adsorbed Bi atom (Bi_ad) on free-standing monolayer 1T-HfSe$_2$ | r2SCAN+rVV10 | most stable charge with Fermi level in mid gap: 1 e
bare Ru(0001), surface Ru atom (bonded to 9 Ru, and to Cl of the adsorbate; level with the adsorbate-free surface's top heavy atom) beside intact adsorbed SiMe3Cl, coverage 0.99 per nm² | r2SCAN ΔSCF on r2SCAN+rVV10 geometries (remark: its lab check passed, but had no case like this; at best metastable, as a reacted form is lower) | core-level Ru 3d5/2 binding energy (from the Fermi level, calibrated to one measured line): 279.72 eV | core-level Ru 3d5/2 binding-energy shift (relative to the substrate's own line): -0.28 eV | initial-state part of the Ru 3d5/2 shift (relative to the substrate's own line): -0.23 eV | final-state (screening) part of the Ru 3d5/2 shift (relative to the substrate's own line): -0.05 eV
reaction Pt(CO)$_2$(OH$_2$)(g) + e⁻ → Pt(CO)(OH$_2$)(g) + CO⁺(g) + 2e⁻ | B2GP-PLYP-D3(BJ)//ωB97X-D3(BJ) (remark: not checked against measurements) | thermochemical threshold energy at 0 K: 14.98 eV
GaN, complex formed by Li incorporated on the Ga sublattice and a N vacancy, net spin 0 μB at charge +1 and 1 μB at charge 0 | HSE06 + one-dimensional multiphonon theory (remark: one charge is never the lowest (negative U); such values missed their lab check badly, and real capture can be far faster) | direct multiphonon capture cross-section at 150 K (hole capture at charge 0): 3.3e-16 cm² | direct multiphonon capture cross-section at 450 K (hole capture at charge 0): 5.5e-16 cm² | direct multiphonon capture coefficient at 300 K (hole capture at charge 0): 4.5e-09 cm³/s | activation energy of the capture cross-section near 300 K (hole capture at charge 0): 0.01 eV